| compound | case | functional | remark | mean effective coordination number of Zn | mean bond length of Zn [Å] | mean Bader charge of Zn [e] | mean change in the bond vectors far from the dopants [Å] |
|---|---|---|---|---|---|---|---|
| isolated MgO(100) slab of 7 cation planes built from the B1 (Fm-3m) phase | p(3×3), clean surfaces, 1 Zn on Mg sites per 79 Å², dopants in the top cation layer | r2SCAN+rVV10 | not checked against measurements | 5.0 | 2.111 | 1.26 | 0.00 |